r²SCAN+rVV10 predicts that a surface O atom (bonded to 3 Hf; 3.2 Å below the adsorbate-free surface's top heavy atom; one of 2 alike) beside intact adsorbed Sn(NMe2)4 on fluorinated monoclinic HfO₂(1̄11) surface (18.3 F/nm²) (surface concentration Γ = 0.76 nm⁻²) (remark: the surface is metastable, as it has a lower form; a bond of the surface opens) has a shortest O–Hf bond length of 2.03 Å and a d_max(O–Hf) of 2.09 Å.